Simulation summary

cubic NiTi2 intermetallic in Fm-3m by SevenNet-l3i5 (machine-learned potential) => lowest Γ-point phonon frequency excluding acoustic modes (imaginary reported as negative) 195.4 cm⁻¹
Mn3TeO6 in R-3 by PBE (remark: not the ground state) => lattice parameter along the a axis 8.939 Å, length of lattice vector c 10.85 Å, mass density 5.155 g/cc, average nearest-neighbor distance ⟨dNN⟩ 2.011 Å, d_min(O–first shell) 1.969 Å, longest O–X distance (X = first-shell neighbor) 2.257 Å; vs experiment: a = 8.875, c = 10.68 Å (Mg3TeO6 type, X-ray diffraction), density 5.31 g/cm³ (Mg3TeO6 type, X-ray density)
trigonal Sn2GeSe6 in P-31m, -1.2% biaxial strain in the (0001) plane by rev-vdW-DF2 => lowest Γ-point phonon frequency excluding acoustic modes (imaginary reported as negative) 48.03 cm⁻¹
WTiO4 in I-4m2 by PBEsol => density of states N(E) averaged over approximately EF ± 0.2 eV 0.304 states/eV per atom
triclinic tin zinc oxide Sn3ZnO4 in P-1 by r2SCAN+D3(BJ)-ATM => effective mass of electrons 0.45 m0
monoclinic NbMoCN in C2 by rSCAN => density of states N(E) averaged over approximately EF ± 0.2 eV 0.153 states/eV per atom
tetragonal barium tin telluride Ba2SnTe4 in I4/mmm by PBEsol => density of states N(E) averaged over approximately EF ± 0.2 eV 0.804 states/eV per atom
Mg6S3Se2Te in P3m1 by PBE => effective mass of electrons 0.23 m0